1. tetragonal Ca2LaAu2 [P4/mbm]: DFT-PBEsol lowest zone-centre optic mode frequency (negative when imaginary) 47.63 cm⁻¹
2. bcc V: hybrid DFT (HSE06) near-Fermi-level density of states (DOS, window half-width ≈ 0.4 eV) 1.266 states/eV per atom
3. K2CaBr4 [C2/m], (100) surface, 6.1 Å film: N12-SX valence band maximum below the vacuum level 6.6 eV
4. monoclinic Cd4Zn2Se5Te [Cm], neutral H interstitial, 36-atom cell, from the pure elements: rev-vdW-DF2 (remark: doubtful: it includes the strain energy of another functional's geometry) E_form 2.0 eV
5. rhombohedral CdAlAsSe [R3m], (11-20) surface, 6.2 Å film: PET-OMAD-S (machine-learned potential) surface energy σ 0.5 J m⁻²
6. triclinic Cu5SbAs2Se8 [P1], close pair: DFT (r2SCAN) unit cell dimension a 7.717 Å, b-axis length 7.689 Å, c 12.73 Å, closest separation of the Sb atom pair 3.771 Å
7. cubic Ni3Sb [Pm-3n], neutral O interstitial, 32-atom cell, Sb-rich: r2SCAN+rVV10 E_form -0.3 eV
8. cubic MgHfNi4 [F-43m], neutral Ni-on-Mg antisite defect, 24-atom cell: TPSS near-Fermi-level density of states (DOS, window half-width ≈ 0.4 eV) 0.767 states/eV per atom
9. orthorhombic Ag2SnS2Te [Cmc21], (100) surface, 12.3 Å film: r2SCAN+rVV10+SOC (remark: doubtful: it includes the strain energy of another functional's geometry) surface energy σ 0.3 J m⁻²
10. defect antifluorite Li6CoO4, S-on-O substitution, 1 in 16: TASK net magnetic moment of the simulation cell (spin only) 12 Bohr magnetons, maximum local spin moment 2.620 Bohr magnetons
11. B1 MgO, Ga-on-Mg substitution, 6.25% Ga: MS-PBEl (remark: doubtful) net magnetic moment of the simulation cell (spin only) 0.969 Bohr magnetons, maximum local spin moment 0.387 Bohr magnetons
12. tetragonal TaNbCu3Al3 [P4mm]: hybrid DFT (HSE06) near-Fermi-level density of states (DOS, window half-width ≈ 0.4 eV) 0.402 states/eV per atom
13. tetragonal Sr2AgCu3P4 [P-4m2], neutral Cu vacancy (5-fold site), 30-atom cell, from the pure elements: DFT (r2SCAN) E_form 1.1 eV
14. monoclinic Cs2Ag2TiTe4 [P2]: DFT-PBEsol electron band mass 0.73 m_e
15. monoclinic Pb2SO4F2 [C2/c]: hybrid DFT (HSE06) theoretical maximum gap around the Fermi energy 5.045 eV, theoretical HOMO-LUMO gap 5.045 eV
16. tetragonal Hf4Ni4Al2SbAs [I-4]: DFT (r2SCAN) Debye temperature from elastic wave velocities 382.9 K
17. tetragonal In2Al3N5 [I-4m2], C-on-N substitution (site 3 of 3), 1 in 25: hybrid DFT (HSE06) theoretical maximum gap around the Fermi energy 1.559 eV, theoretical HOMO-LUMO gap 1.559 eV, net magnetic moment of the simulation cell (spin only) 1 Bohr magnetons, maximum local spin moment 0.299 Bohr magnetons
18. tetragonal CoRhNi4Si6 [I4/mmm]: WC near-Fermi-level density of states (DOS, window half-width ≈ 0.4 eV) 0.500 states/eV per atom
19. tetragonal AgGaAl5 [P4/mmm], neutral Al self-interstitial, 28-atom cell: PBEsol+D3(BJ) near-Fermi-level density of states (DOS, window half-width ≈ 0.4 eV) 0.357 states/eV per atom
20. Pt2Cu3 [C2/m], Co substituting for Pt, 1 in 12: r2SCAN+rVV10 (remark: doubtful: it includes the strain energy of another functional's geometry) ΔE_sub 0.5 eV
21. L12 FePd3 [Pm-3m], (311) surface, 6.9 Å film: HSE03 (remark: doubtful: the cells may be in different spin or electronic states, so their differences needn't come from the stated change) near-Fermi-level density of states (DOS, window half-width ≈ 0.2 eV) 0.332 states/eV per atom, spin polarization ratio near the Fermi energy -34.43 %, maximum local spin moment 3.843 Bohr magnetons
22. tetragonal YTi2Ga2 [I4/mmm], (100) surface, 6.0 Å film: HISS maximum local spin moment 1.675 Bohr magnetons
23. rhombohedral V3Cr4 [R3m], (11-20) surface, 6.1 Å film: SevenNet-l3i5 (machine-learned potential) surface energy σ 3.1 J m⁻²
24. orthorhombic Ti3Ni [Cmcm], (001) surface, 8.2 Å film: DFT-PBEsol surface energy σ 2.1 J m⁻²
25. monoclinic NiPS [P21/c], (010) surface, 10.9 Å film: DFT (r2SCAN) average nearest-neighbour interatomic distance 2.182 Å, height difference between the highest and lowest nuclei in the film 9.676 Å, shortest interatomic distance 2.125 Å
26. tetragonal Ru2CuO6 [P42/mnm], (100) surface, 9.0 Å film: BEEF-vdW near-Fermi-level density of states (DOS, window half-width ≈ 0.2 eV) 0.603 states/eV per atom
27. hexagonal Hf4SnC2Se [P-6m2], (11-20) surface, 5.0 Å film: PET-OMat-S (machine-learned potential) surface energy σ 2.0 J m⁻²
28. monoclinic VSnS2Se2 [P2/m], free-standing 2D crystal, 1 layer: vdW-DF-C09 cleavage energy 0.4 J m⁻²
29. orthorhombic Sc2In2GaN5 [Immm], (010) surface, 4.6 Å film: SevenNet-l3i5 (machine-learned potential) surface energy σ 0.7 J m⁻²
30. orthorhombic In2GaP3 [Pmn21], Si-on-Ga substitution, 1 in 4: DFT (LDA) (remark: doubtful: it includes the strain energy of another functional's geometry) ΔE_sub 1.0 eV
31. monoclinic CaPd6Cu6 [C2/m], neutral Pd vacancy (site 2 of 3), 26-atom cell, from the pure elements: DFT-PBEsol E_form 1.5 eV
32. Ba3Au4, (010) thin film, about 12 Å thick: DFT (r2SCAN) work function 2.5 eV